Simulation summary

1. amorphous oxide with a metal composition of In:Ga:Zn = 3:2:1, O atom (bonded to 2 In and 1 Ga; 2.99 Å from the defect) at an O vacancy (charge 0; the missing O was bonded to 2 In and 1 Ga; nearest metals In at 1.7 Å, In at 1.9 Å, Ga at 2.6 Å, Ga at 3.1 Å and Ga at 3.4 Å): HSE06 on r2SCAN geometries (remark: such values missed their lab check; a learned potential made the glass) ¹⁷O quadrupole coupling constant (C_Q) 5.07 MHz